Compound  Symmetry  Case  Theory  Remark  Result
a free-standing (201) film of 12 cation layers cut from antipolar orthorhombic (Pbca) HfO2  -  indexed on a 10.0 × 5.2 × 5.0 Å cell, bare  r²SCAN+rVV10  not checked against measurements  spacing between cation layers 1 and 2 (counted from the surface, mean of both faces) 1.673 Å; spacing between cation layers 2 and 3 (counted from the surface, mean of both faces) 1.767 Å; spacing between cation layers 3 and 4 (counted from the surface, mean of both faces) 1.787 Å; spacing between cation layers 4 and 5 (counted from the surface, mean of both faces) 1.763 Å; spacing between cation layers 5 and 6 (counted from the surface, mean of both faces) 1.771 Å; spacing between cation layers 6 and 7 (counted from the surface, mean of both faces) 1.775 Å
a-InGaO (In:Ga = 3:1)  -  O atom (neighbours Ga at 1.91 Å (which has 5 O), Ga at 1.92 Å (5 O), In at 2.13 Å (5 O); H at 2.28 Å; 2.28 Å from the defect) at interstitial H (charge -1; as H on metal; nearest metals In at 1.7 Å, Ga at 2.3 Å, In at 3.0 Å, Ga at 3.2 Å and Ga at 3.2 Å)  HSE06 ΔSCF on r²SCAN geometries  not checked against measurements; a learned potential made the glass; the structure isn't a minimum in HSE06; usually not the lowest form at this charge; includes a lasting rearrangement of the glass; without the cell's charged background, about 0.2 eV higher per unit of positive charge  core-level O 1s binding-energy shift (relative to its element's mean in the defect-free film) 0.32 eV
a-InZnO (In:Zn = 1:5)  -  O atom (bonded to 4 Zn; 3.21 Å from the defect) (the higher in coupling of 2 such) at an O vacancy (charge 0; the missing O was bonded to 4 Zn; nearest metals Zn at 1.7 Å, Zn at 1.9 Å, Zn at 2.1 Å, Zn at 2.8 Å and Zn at 2.9 Å)  HSE06 on r²SCAN geometries  such values missed their lab check; a learned potential made the glass; it may ionize in a larger cell  quadrupole coupling C_Q of ¹⁷O 1.65 MHz
α-cristobalite SiO2(101) with 4.9 single silanols per nm²  -  Si atom (in SiH3; bonded to 3 H, and to O of the surface) of the adsorbed product of the step O-H* + Si2H6 → O-SiH3* + SiH4, coverage 0.61 per nm²  r²SCAN on r²SCAN+rVV10 geometries  the product may have lower forms  Bader charge of Si (ground state) 2.79 e; Bader charge of Si (with the core hole, counting its charge) 2.23 e; adsorbate's gain of Bader electrons with the core hole (which overstates the charge transfer) 0.23
cubic molybdenum (Mo)  #229  random distribution of interstitial nitrogen, concentration of 12.0 per 100 host sites  PBEsol  -  root-mean-square displacement of the atoms from their lattice sites 0.22 Å; largest principal strain against the perfect crystal at equal volume (in any cell, uncertain by up to 2 points) 2.0 %; mean number of Mo neighbors of an interstitial 6
gaseous Mo(C4H6)  -  name: (butadiene)molybdenum  PBE0-D3(BJ)//ωB97X-D3(BJ)  not checked against measurements; a ground state's spin is unsure  vertical ionization energy 5.94 eV; adiabatic ionization energy 5.69 eV; vertical electron affinity 0.63 eV; adiabatic electron affinity 0.66 eV; anion vertical detachment energy 0.76 eV
Al₂O₃ (amorphous, 7.2 surface F per nm²)  -  Cl atom (bonded to B) of intact adsorbed BCl3, adsorbed at an areal density of 0.90/nm²  PBEsol ΔSCF on r²SCAN+rVV10 geometries  its lab check passed, but had no case like this; one small patch, and a learned potential made the glass; the surface is metastable, as it has a lower form; partly dissociated, with a bond stretched by over 18%; at best metastable, as a reacted form is lower; a bond of the surface opens  core-level Cl 2p3/2 binding energy (from the vacuum level of the adsorbate-free surface, calibrated to one measured line) 205.56 eV
La-for-Ta substitution in amorphous Ta₂N  -  averaged over sites  r2SCAN  not checked against measurements; a learned potential made the glass  substitution energy (against bulk La and bulk Ta) 1.59 eV